compound  symmetry  case  method  result
Li2Sn2O5  Ccc2  -  rigid-ion Morse (force field)  shear modulus (Hill average) 10.63 GPa; Young's modulus (Hill average) 29.74 GPa; Poisson's ratio (Hill average) 0.399; longitudinal speed of sound in a polycrystal 4.029 km/s; transverse speed of sound in a polycrystal 1.652 km/s; elastic Debye temperature 222.3 K
dibarium titanate (Ba2TiO4)  I4/mmm  at the lattice parameters of Ba2HfO4  GGA-PBEsol  shear modulus (Hill average) 45.99 GPa; Young's modulus (Hill average) 111.1 GPa; elastic constant C11 127.7 GPa; elastic constant C12 37.81 GPa; elastic constant C13 36.52 GPa